Calculated properties

| crystal | system | method | shortest B-H distance (center to ligand) [Å] | longest B-H distance (center to ligand) [Å] | B-N distance [Å] | smallest H-B-H angle [degrees] | largest H-B-H angle [degrees] | smallest H-B-N angle [degrees] |
|---|---|---|---|---|---|---|---|---|
| gaseous BH3(NMe3)⁺ | doublet, cation of: trihydrido(trimethylamine)boron | ωB97X-D3(BJ) | 1.183 | 1.278 | 1.540 | 55 | 118 | 114 |